{"compound": "tetragonal CuYAs₂", "space_group": "P4/nmm, no. 129", "method": "r2SCAN meta-GGA", "magnetic moment per atom [μ_B/atom]": 0.00}
{"compound": "beta-Ge3N4", "space_group": "P63/m", "method": "HSE06 hybrid DFT", "magnetic moment per atom [μ_B/atom]": 0.00}
{"compound": "trigonal Mg₂Li₄P₂Te", "space_group": "P3m1, no. 156", "method": "r2SCANh", "magnetic moment per atom [μ_B/atom]": 0.00}
{"compound": "tetragonal Ni₃Tl₄Cl₁₀", "space_group": "I4/mmm, no. 139", "method": "r2SCAN+U+rVV10", "magnetic moment per atom [μ_B/atom]": 0.00}
{"compound": "orthorhombic Pt₃Pd₃Fe₂", "space_group": "Pmmm, no. 47", "method": "DFT (PBE)", "magnetic moment per atom [μ_B/atom]": 0.00}
{"compound": "CuFe2O4", "space_group": "P21/m", "method": "r2SCAN meta-GGA", "magnetic moment per atom [μ_B/atom]": 0.14, "observed": "CuFe2O4 (inverse spinel): saturation moment per atom 0.186 μB (0 K)"}
{"compound": "rhombohedral NpKTe₂", "space_group": "R3̄m, no. 166", "method": "DFT (PBE)", "magnetic moment per atom [μ_B/atom]": 1.00}
{"compound": "tetragonal MnNa₂I₄", "space_group": "I4̄2m, no. 121", "method": "r2SCAN meta-GGA", "magnetic moment per atom [μ_B/atom]": 0.71}
{"compound": "BaBiO2Cl", "space_group": "Cmcm", "method": "HSE06 hybrid DFT", "magnetic moment per atom [μ_B/atom]": 0.00}
{"compound": "CsTl4I5", "space_group": "P4/mmm", "method": "rev-vdW-DF2", "magnetic moment per atom [μ_B/atom]": 0.00}
{"compound": "cubic In₆Cs₃Cl", "space_group": "Pm3̄m, no. 221", "method": "r2SCAN meta-GGA", "magnetic moment per atom [μ_B/atom]": 0.00}
{"compound": "tetragonal Sn₄NiMn", "space_group": "I4/mcm, no. 140", "method": "r2SCAN+rVV10", "magnetic moment per atom [μ_B/atom]": 0.00}